formula; space group; system; theory; remark; result
LiF (100) surface; -; ligand transfer F* + ZrCl4 → Cl* + ZrFCl3, which hands Cl to a top Li atom (originally bonded to 5 F), 1.18 nm² cell; ωB97M-V//r²SCAN+rVV10; not checked against measurements; "energy of the deepest minimum found relative to the separated reactants -1.21 eV; ΔE_reaction, most strongly bound state found to noninteracting products 1.24 eV"
Zn2SnO4; P4122; interstitial N; DD-RSH-CAM; "a lower state may be missing; a further charge may be stable; this method missed its lab check"; highest stable charge state 3 e
single germanium adatom on bare TiN(111) ending in Ti; -; -; transition-state theory on RPBE with rev-vdW-DF2's prefactor; "the same calculation in r2SCAN+rVV10 missed its lab check on barriers; the program warned about an electronic state; the slab's magnetism may be an artefact"; "jump rate per path along the easiest diffusion direction at 25 °C 5.5e+08 s⁻¹; jump rate per path along the easiest diffusion direction at 100 °C 3e+09 s⁻¹; jump rate per path along the easiest diffusion direction at 250 °C 2.1e+10 s⁻¹; jump rate per path along the easiest diffusion direction at 400 °C 6.1e+10 s⁻¹"
one Ru atom adsorbed on the Ag(111) slab with an applied equibiaxial tensile strain of 1.5%; -; -; r²SCAN+rVV10; this method missed its lab check on metal adatoms; adsorption energy relative to the free atom (negative = bound) -2.697 eV
Sb on Zr's site in amorphous Ru50Zr50; -; mean over sites; PBEsol on r²SCAN geometries; "not checked against measurements; a learned potential made the glass; only 1 site gave a value"; substitutional energy with respect to bulk antimony and bulk zirconium 0.59 eV
Cr at the Σ7 (321)/[-111] symmetric tilt GB in bcc Mo; -; substituting on the most compressed Mo site, one solute atom per 0.93 nm²; r2SCAN; this method missed its lab check; solute binding energy relative to a substitutional site in bulk Mo, negative if bound -0.54 eV
an intermediate of the gas-phase reaction Ru(C2H5)Cp(CO)2 + C6H5OH → Ru(OC6H5)Cp(CO)2 + C2H6; -; "singlet, in which the incoming O or N is bound to a CO's carbon; second reactant: a molecular model of a phenolic hydroxyl; surface modeled: an oxidised carbon mask, or a resist"; ωB97M-V//ωB97X-D3(BJ); not checked against measurements; relative enthalpy at 298 K (vs. separated reactants) 61.1 kJ/mol
single interstitial Rh atom in a-SiBCN:H with 8% H; -; charge -1, Fermi level at mid-gap, mean over cells' lowest sites; PBEsol on r²SCAN geometries; "not checked against measurements; the glass is a bond-switching model; the guest binds to a flaw of the glass in some cells; the glass settled further in some cells"; "solution energy with respect to elemental bulk Rh 0.29 eV; E_sol vs. isolated Rh atom -6.38 eV"
BP (F-43m) with Si on 6.25% of the B sites (2.7×10²¹ cm⁻³); -; periodic array of neutral dopants, at the undoped r2SCAN lattice, no spin-orbit coupling; LAK on r²SCAN geometries; not checked against measurements; "E_F − E_C (rigid-band approximation, undoped host at the same electron concentration) 0.460 eV; rigid-band density of states at the Fermi level of the undoped host at the same electron concentration 9.4e+21 per eV per cm³"
an extra In atom in densified amorphous SiO2; -; charge +3, mean over cells' lowest sites; r2SCAN; the glass is a bond-switching model; "In Bader charge 2.06 e; total spin magnetic moment 0.0 Bohr magnetons"
MgO; Fm-3m; B on Mg's site next to Ti on Mg's site, charge 0, spin 3/2, about C1 symmetry, nucleus: O with 5 Mg at 1.96 to 2.05 Å, 4.81 Å from the atom with the most spin; HSE06; "a state with opposed spins is lower; the ground state is unsure"; l = 1 component of the spin population in the atom's PAW sphere 0.022 electrons
attack of HCl on Sn(CH3)2(OH)-OSn(OH)2CH3 (a cluster representing a tin-oxo resist) that breaks the Sn–O bond in water; -; 3 further explicit waters, etchant at 1 mol/L, its parts already together, a path on which the metal first binds the new group; r²SCAN-D4/SMD//B3LYP-D4; "this method missed its lab check; the vibrations don't confirm a saddle; a lower path may exist; the metal has fewer neighbors than in many solids, so may react far more easily than its film; the metal may hold too few waters; ωB97M-V's barriers on metals are below measured ones; forms with a further bridge, which can be much lower, were left out"; "ΔG‡ at 25 °C (maximum rise in G from the reactants or any prior minimum) 23.4 kJ/mol; log₁₀(k_TST/s⁻¹) per bond (25 °C, [preassociated etchant] = 1 M) 8.7"
hexagonal La2O3; P-3m1; Zr on La's site next to a vacancy of O, charge +2, spin 1/2, on the O site with 4 La at a mean 2.39 Å, about C3v symmetry, nucleus: La with 7 O at 2.37 to 2.72 Å, 3.92 Å from the atom with the most spin, mean of 3 alike; HSE06; "hardly checked against measurements for such a metal; the orbital term is left out, and may be large; the isotropic part lacks core polarization"; "smallest-magnitude principal value of the HFC tensor A(¹³⁹La) 17.2 MHz; intermediate-magnitude principal value of the ¹³⁹La hyperfine tensor 17.4 MHz; largest-magnitude principal value of the ¹³⁹La hyperfine tensor 18.3 MHz"
reaction SiH3N(CH3)2* → N(CH3)2* + SiH3* on Co/Si-terminated CoSi(100) precovered with 3.2 Me-amd per nm²; -; 1.56 nm² cell, Me-amd: N,N'-dimethylacetamidinate; r²SCAN+rVV10//rev-vdW-DF2; "the same calculation in rev-vdW-DF2 missed its lab check on clean surfaces' barriers; it may split as it lands; the layer has a lower arrangement that the search missed; the energy of spin polarization is rev-vdW-DF2's; only an estimate, as no saddle converged; the slab's lower magnetic state isn't used"; activation barrier relative to the adsorbed reactant 2.04 eV
the reaction Ru(Me-amd)2(CO)2* + H* → Ru(Me-amd)(CO)2* + HMe-amd* on Ru(0001); -; HMe-amd: N,N'-dimethylacetamidine, Me-amd: N,N'-dimethylacetamidinate; optB88-vdW//rev-vdW-DF2; "this method puts whole depositions too far uphill; a ligand is bound by another atom than usual"; reaction energy with each species adsorbed separately -0.23 eV
the gas-phase protolysis GeH2(OCH3)2 + CH3OH → GeH(OCH3)3 + H2; -; -; transition-state theory with Eckart tunneling on r²SCAN-D4//ωB97X-D3(BJ); the same calculation in ωB97M-V missed its lab check on rates; "log10 of the high-pressure-limit rate constant (cm³ molecule⁻¹ s⁻¹) at 100 °C -31.1; log10 of the high-pressure-limit rate constant (cm³ molecule⁻¹ s⁻¹) at 200 °C -27.7; log10 of the high-pressure-limit rate constant (cm³ molecule⁻¹ s⁻¹) at 300 °C -25.4; log10 of the high-pressure-limit rate constant (cm³ molecule⁻¹ s⁻¹) at 400 °C -23.7"